Calculated properties

With r2SCAN+rVV10, we obtain for MnFeO$_{3}$(OH) (P2) an incompressibility of 202 GPa.